Computed values

β-cristobalite SiO2 (space group Fd-3m), +2% biaxial strain in the (110) plane by BKS (force field) => E_strain 11.58 meV per atom, average of the two in-plane principal stresses (tension taken as positive) 5.475 GPa
CuAu-ordered In0.5Ga0.5Sb, +2% uniaxial strain along [110] by PET-OMat-S (machine-learned potential) => E_strain 1.666 meV per atom, uniaxial tensile stress (negative in compression) 0.797 GPa
PbRuO4 (space group P-42_1m), -1% biaxial strain in the (100) plane by GGA-PBEsol => E_strain 1.169 meV per atom, average of the two in-plane principal stresses (tension taken as positive) -1.281 GPa
Ta5NbN3 (space group Cm), +2% biaxial strain in the (001) plane by MACE-MPA-0 (machine-learned potential) => E_strain 13.08 meV per atom, average of the two in-plane principal stresses (tension taken as positive) 7.635 GPa
TiMoCoAu (space group P4mm), +1.6% biaxial strain in the (001) plane, other dimensions held by PET-OMAD-S (machine-learned potential) => E_strain 10.02 meV per atom, average of the two in-plane principal stresses (tension taken as positive) 6.733 GPa
PbZrO3 (space group P4mm), -1.5% biaxial strain in the (100) plane by GGA-PBE => E_strain 5.201 meV per atom, average of the two in-plane principal stresses (tension taken as positive) -3.602 GPa
CaRh2O4 (space group Fd-3m), +3% shear strain between [001] and [110] by PET-OMat-S+D3(BJ) (machine-learned potential) => E_strain 1.588 meV per atom, σ_shear 1.492 GPa
ordered Cd0.5Zn0.5S (space group R3m), +1.12% shear strain between [11-20] and [1-100] by Stillinger-Weber (force field) => E_strain 0.384 meV per atom, σ_shear 0.475 GPa
AgGaSeTe (space group P3m1), -0.8% uniaxial strain along [0001] by PET-OMat-S (machine-learned potential) => E_strain 0.260 meV per atom, uniaxial tensile stress (negative in compression) -0.428 GPa
ordered Sn0.1Si0.4Ge0.5 (space group I-4m2), -0.5% uniaxial strain along [110] by GFN1-xTB (tight binding) => E_strain 0.132 meV per atom, uniaxial tensile stress (negative in compression) -0.351 GPa
BaZnAsF (space group P4/nmm), -1.6% uniaxial strain along [100] by GGA-PBEsol => E_strain 1.612 meV per atom, uniaxial tensile stress (negative in compression) -1.585 GPa
InAlSb2 (space group P3m1), -1% biaxial strain in the (0001) plane by GGA-PBEsol => E_strain 2.104 meV per atom, average of the two in-plane principal stresses (tension taken as positive) -1.074 GPa
WMoO5 (space group Amm2), +1.2% biaxial strain in the (001) plane by SevenNet-0 (machine-learned potential) => E_strain 4.596 meV per atom, average of the two in-plane principal stresses (tension taken as positive) 4.261 GPa
TiNbCo4 (space group F-43m), +1.5% biaxial strain in the (001) plane by SevenNet-l3i5 (machine-learned potential) => E_strain 3.868 meV per atom, average of the two in-plane principal stresses (tension taken as positive) 3.288 GPa
BaSr2Ti2SnO9 (space group P3m1), +3% biaxial strain in the (11-20) plane by PET-OMat-S (machine-learned potential) => E_strain 16.63 meV per atom, average of the two in-plane principal stresses (tension taken as positive) 6.204 GPa
ScAlN2 (space group I41/amd), +1.6% biaxial strain in the (001) plane by SevenNet-0 (machine-learned potential) => E_strain 6.207 meV per atom, average of the two in-plane principal stresses (tension taken as positive) 5.944 GPa
ordered Zr0.5Hf0.5O2 (space group I-4m2), +3% biaxial strain in the (001) plane by GGA-PBEsol => E_strain 21.37 meV per atom, average of the two in-plane principal stresses (tension taken as positive) 8.279 GPa, harmonic mean of the directional hole effective masses 1.803 m_e
rock-salt AlN, +1.6% biaxial strain in the (111) plane, other dimensions held by r²SCAN => E_strain 9.634 meV per atom, average of the two in-plane principal stresses (tension taken as positive) 11.65 GPa
WSSe, sheet, +3% biaxial strain in its plane by GGA-PBE (remark: doubtful: it includes the strain energy of another functional's geometry) => E_strain 1.144 meV per atom
MgPdF4 (space group Cmmm), +1% biaxial strain in the (010) plane by PET-MAD-S 1.6 (machine-learned potential) => E_strain 1.569 meV per atom, average of the two in-plane principal stresses (tension taken as positive) 1.965 GPa
NbP (space group I4_1md), +1.5% uniaxial strain along [001] by GGA-PBEsol => E_strain 1.476 meV per atom, uniaxial tensile stress (negative in compression) 2.257 GPa
ordered In0.4Ga0.6N (space group R3m), +1.5% shear strain between [1-100] and [11-20] by GGA-PBEsol => E_strain 0.844 meV per atom, σ_shear 1.287 GPa
Co4Pd (space group Cmcm), +3% uniaxial strain along [100] by SevenNet-l3i5 (machine-learned potential) => E_strain 2.303 meV per atom, uniaxial tensile stress (negative in compression) 1.549 GPa
CoNiSi4 (space group R-3m), -2.4% uniaxial strain along [0001] by GFN1-xTB (tight binding) => E_strain 3.470 meV per atom, uniaxial tensile stress (negative in compression) -3.204 GPa